Computed values

Within HSE06 hybrid DFT, O interstitial near the amorphous HfO₂/amorphous InGa₃Zn₂O₈ interface (3.1 Å from interface 1 in a-HfO₂, coordinated by 1 Hf and 2 O in the +2 charge state and by 4 Hf in the -2 charge state) (remark: one site in one model; the defect moves or rebonds away from this site; this method missed its lab check; includes rebonding) is found to have an unrelaxed trap level (+1 → 0, initial-state geometry) above the valence band top of amorphous InGa₃Zn₂O₈ of 3.49 eV, an ionic relaxation energy in charge state 0 after a vertical transition from charge state +1 of 1.70 eV, an unrelaxed trap level (0 → +1, initial-state geometry) above the valence band top of amorphous InGa₃Zn₂O₈ of 0.53 eV, an ionic relaxation energy in charge state +1 after a vertical transition from charge state 0 of 1.26 eV and an offset ΔQ of the potential energy minima in the configuration coordinate diagram, +1/0 of 8.5 amu^½ Å.